Task: estimate the r²SCAN+rVV10 result for a surface Al atom (bonded to 3 O, and to C of the adsorbate; 0.7 Å above the adsorbate-free surface's top heavy atom) beside reacted SiMe3(OMe) (split into C3H9OSi (on Al and O) and CH3 (on Al)) on clean α-Al₂O₃(0001) surface (coverage 0.73 per nm²) (remark: other products may be lower).
Answer: shortest bond length Al-O 1.73 Å, longest bond length Al-O 1.94 Å and bond length Al-C (to the adsorbate) 1.97 Å